According to DFT (r2SCAN), an orthorhombic Zn<sub>3</sub>PtBa(110) slab in Cmc2<sub>1</sub>, orthorhombic (film thickness 8.1 Å) has a γ<sub>surf</sub> of 0.72 J/m2.
According to r2SCAN+SOC, W incorporated on the Ta sublattice (W<sub>Ta</sub>) in trigonal Ta<sub>2</sub>ScK<sub>3</sub>O<sub>9</sub> in P-3m1, trigonal (sublattice concentration 1/6) has a density of states N(E) averaged over approximately E<sub>F</sub> ± 0.4 eV of 0.501 states/eV per atom.
At the MACE-MPA-0+D3(BJ) (machine-learned potential) level, the (110) surface of SrGaTaO5 in C2/c (10.4 Å film) shows a γ<sub>surf</sub> of 1.10 J/m2.
According to r2SCAN+SOC, Zn substituting for Ge (6-fold site) in Ta10Ge7 in P-31m (1 in 14) has a substitution energy of 0.59 eV.
According to DFT (r2SCAN), the (010) surface of Ir2NiCu2Al5 in Amm2 (8.3 Å film) has an average nearest-neighbour interatomic distance of 2.499 Å, a vertical distance between the film's topmost and bottommost nuclei of 6.595 Å and a shortest interatomic distance of 2.423 Å.
According to HSE06+D3(BJ), Cu incorporated on the Mo sublattice (Cu<sub>Mo</sub>) in 2H-molybdenum(IV) sulfide (with 25% copper) has a theoretical ε(lowest unoccupied) − ε(highest occupied) of 0.000 eV.
According to DFT-LDA, a neutral Ti antisite on the Sn site (Ti<sub>Sn</sub>) in hexagonal SnTi<sub>4</sub>C<sub>2</sub>Se in P-6m2, hexagonal (simulation box of 32 atoms) has a density of states N(E) averaged over approximately E<sub>F</sub> ± 0.4 eV of 0.551 states/eV per atom.
According to MACE-MPA-0 (machine-learned potential), a trigonal SnPb<sub>2</sub>SSe<sub>2</sub>(11-20) slab in P-3m1, trigonal (film thickness 6.3 Å) has a γ<sub>surf</sub> of 0.40 J/m2.
At the HSEsol level, a monoclinic Ru<sub>2</sub>Cr(100) slab in C2/m, monoclinic (film thickness 18.5 Å) shows a work function of 4.44 eV.
At the DFT (r2SCAN) level, the (001) surface of ZnTa2O6 in P42/mnm (4.6 Å film) shows an IP of 8.19 eV.
At the DFT-LDA level, a sheet of MnGeCl4 in C2/m (1 layer) shows an IP of 6.50 eV.
According to DFT (PBEsol), a (110) film of MgMnRhPt (about 9 Å thick, with Li for the outermost Mg) has a magnetization M of 1.07 μB per atom.